{"compound": "hexagonal TaN", "space_group": "P-62m", "system": "vacancy-assisted In migration, on Ta's site, paired with a vacancy of Ta", "method": "r2SCAN", "remark": "not checked against measurements; may not be converged with the cell's size", "solute-vacancy binding energy (positive if they attract) [eV]": -0.30}